Calculated properties

compound  symmetry  system  functional  γ_surf [J m⁻²]
Mo2WNbTa2  Cmm2  (010)-oriented surface, film 4.6 angstroms in thickness  DFT (PBEsol)  2.87
CuAl  P2_1/m  (010)-oriented surface, film 8.1 angstroms in thickness  MACE-MPA-0 (machine-learned potential)  1.32